With CCSD(T)//ωB97X-D3(BJ), we obtain for electron-impact dissociative attachment of HfCl3(OAc) gas forming HfCl2(OAc) and Cl⁻ (remark: not checked against measurements) a thermochemical threshold energy at 0 K of 1.69 eV.
With HSE06, we obtain for the Mn_Ga defect in GaP (charge 0, spin 2, about C3v symmetry, nucleus: Ga with 4 P at 2.36 to 2.37 Å, 3.82 Å from the atom with the most spin, mean of 3 alike) (remark: the isotropic part lacks core polarization) a principal ⁶⁹Ga hyperfine value (smallest in size) of 13.8 MHz, a principal ⁶⁹Ga hyperfine value (middle in size) of 14.8 MHz and a principal ⁶⁹Ga hyperfine value (largest in size) of 15.1 MHz.
Calculations on the Y_Zr–V_O pair in HfZrO4 [Pc] (polar orthorhombic phase, Hf and Zr in alternate (001) planes, charge 0, spin 1/2, on the O site with 1 Hf and 2 Zr at a mean 2.11 Å, about C1 symmetry, nucleus: Zr with 6 O at 2.01 to 2.25 Å, 3.59 Å from the atom with the most spin) with HSE06 (remark: the isotropic part lacks core polarization) yield an axial ⁹¹Zr hyperfine coupling b (A∥ = a + 2b) of -10.5 MHz.
With r2SCAN, we obtain for an O vacancy near the HfO2/In-terminated InP(001) interface (3.3 Å into the amorphous HfO2 from interface 1, the upper cation-terminated (001) face of InP against HfO2, at a site bonded to 4 Hf, Fermi level at the VBM of InP, against O2 molecules) (remark: one site in one model; not checked against measurements) a formation energy (charge +1) of 4.59 eV and a formation energy (charge 0) of 6.31 eV.
With ωB97M-V/C-PCM//B3LYP-D4, we obtain for the aqueous cleavage of the Si-C bond of Si(OH)2F-CH2SiH3 (a cluster model of SiC or SiCO) by OH⁻ with N(CH3)4⁺ (explicit solvation by 3 extra waters, 1 molar etchant in preassociated form, associative channel) (remark: this method missed its lab check) a Gibbs energy of the reactant complex relative to the separated reactants (25 °C) of -32.3 kJ/mol, a Gibbs energy of the first transition state relative to the separated reactants (Si-O forms, 25 °C) of 21.8 kJ/mol, a Gibbs energy of the intermediate relative to the separated reactants (adduct, 25 °C) of -17.3 kJ/mol, a Gibbs energy of the second transition state relative to the separated reactants (Si-C breaks and H transfer, 25 °C) of 78.1 kJ/mol and a Gibbs energy of the product complex relative to the separated reactants (25 °C) of -106.2 kJ/mol.
With HISS, we obtain for C on O's site in MgO [Fm-3m] (net spin 1 μB at charge +3 and 2 μB at charge +2, in a metastable form at charge +3) (remark: it has rearranged away from the named sites; one charge is never the lowest (negative U); one vibration describes it poorly; such values missed their lab check) a Huang Rhys factor (charge +3, from the geometry of charge +2) of 67, an effective phonon energy (charge +3, along the +3/+2 configuration coordinate) of 25 meV, a Huang Rhys factor (charge +2, from the geometry of charge +3) of 79, an effective phonon energy (charge +2, along the +3/+2 configuration coordinate) of 30 meV and an emission width at 0 K (electron capture at charge +3) of 0.59 eV.
Calculations on O-deficient, Ba-doped monoclinic HfO2 (P21/c), 6.25% of cation sites holding Ba and 3.12% of O sites empty for charge neutrality (on a (111) polar-phase template at -2% epitaxial strain, in its own energetically favored orientation, one Hf30Ba2O62 quasirandom configuration) with PBEsol (remark: not checked against measurements; the monoclinic phase is strongly distorted) yield a shortest edge of the pseudocubic cell of 5.060 Å, a middle edge of the pseudocubic cell of 5.171 Å and a longest edge of the pseudocubic cell of 5.331 Å.
With PBEsol ΔSCF on r2SCAN+rVV10 geometries, we obtain for a Cl atom (bonded to Si of the surface) of reacted BCl3 (split into CH3BCl2 (with CH3 from the slab, with no bond to the surface) and Cl (on Si)) on amorphous SiO2 bearing 2.1 trimethylsiloxy (OSiMe3) groups and 2.1 OH per nm² (at a coverage of 0.69/nm²) (remark: its lab check passed, but had no case like this; one small patch, and a learned potential made the glass; the surface is metastable, as it has a lower form; other products may be lower) a core-level Cl 2p3/2 binding energy (from the vacuum level of the adsorbate-free surface, calibrated to one measured line) of 204.52 eV.
Calculations on an O atom (bonded to 3 In and 1 Ga; 3.06 Å from the defect) at an O vacancy (charge 0; the missing O was bonded to 3 In; nearest metals In at 1.7 Å, In at 1.9 Å, In at 2.0 Å, In at 3.6 Å and Zn at 3.7 Å) in amorphous oxide with a metal composition of In:Ga:Zn = 3:1:1 with HSE06 on r2SCAN geometries (remark: such values missed their lab check; a learned potential made the glass) yield a quadrupole coupling C_Q of ¹⁷O of -2.11 MHz.
With RPBE//rev-vdW-DF2, we obtain for the surface reaction Rh(acac)3(ads) → Rh(acac)2(ads) + acac(ads) on Rh(211) at an initial O coverage of 5.6 nm⁻² (1.78 nm² cell, acac: acetylacetonate) (remark: DFT didn't follow the whole path; the reactant is unbound in this method, so this means little) an activation barrier from the adsorbed reactant of 1.52 eV.
Calculations on the O_Ge defect in Ge (experimental lattice parameters, q = -1, point group C_2v) with HSE06 yield a mean distance from O to 2 Ge neighbours (for the defect's O, 64-site cell, one k-point) of 1.819 Å.
With HSE06, we obtain for interstitial O near the interface of SiO2 on Si0.75Ge0.25(110) strained to Si (1.8 Å into the Si0.75Ge0.25 from interface 1, bonded to 2 Si at charge 0, bonded to 2 Si at charge -2) (remark: one site in one model; this method missed its lab check) an effective correlation energy U (charge -1) of -1.29 eV.
With BEEF-vdW on rev-vdW-DF2 geometries, we obtain for an ordered monolayer of the amine C6H7N (R-NH2 → RNH2*, R = phenyl) on unpassivated (110) face of rutile-structured TiO2 (remark: this kind of calculation missed its lab check; sensitive to the slab's thickness; at one density or more, not every molecule is bonded to the surface) a packing density with the lowest energy per molecule (out of 2.61, 3.49 and 5.23) of 2.61 molecules/nm².
With binary-encounter-Bethe (BEB) theory on Hartree-Fock orbitals with an ωB97M-V threshold, we obtain for gaseous Pt(MeCp)HMe2 (name: hydridodimethyl(methylcyclopentadienyl)platinum) (remark: not checked against measurements) a peak total electron-impact ionization cross section of 25.5 Å² and an electron energy at the peak of the ionization cross section of 74 eV.
Calculations on an H atom (neighbours In at 1.76 Å (which has 5 O); nearest O at 2.68 and 2.83 Å) at interstitial H (charge -1; as H on metal; nearest metals In at 1.8 Å, Zn at 2.7 Å, In at 2.9 Å, In at 3.3 Å and Ga at 3.3 Å) in amorphous In-Ga-Zn oxide (In:Ga:Zn = 10:1:1) with HSE06 on r2SCAN geometries (remark: such values missed their lab check, which had only other elements; a learned potential made the glass; the structure isn't a minimum in HSE06; usually not the lowest form at this charge) yield a quadrupole coupling C_Q of ²H of 0.054 MHz and a field-gradient asymmetry η of 0.06.
Calculations on an O atom (neighbours Ga at 1.93 Å (which has 4 O), In at 2.20 Å (5 O), In at 2.37 Å (5 O), In at 2.42 Å (6 O); 3.18 Å from the defect) at an O vacancy (charge 0; the missing O was bonded to 2 In and 2 Ga; nearest metals Ga at 1.7 Å, In at 2.3 Å, Ga at 2.4 Å, In at 2.5 Å and Ga at 3.5 Å) in amorphous In-Ga oxide (In:Ga = 3:1) with HSE06 ΔSCF on r2SCAN geometries (remark: not checked against measurements; a learned potential made the glass; the structure isn't a minimum in HSE06; it may ionize in a larger cell) yield a core-level O 1s binding-energy shift (relative to its element's mean in the defect-free film) of 0.61 eV.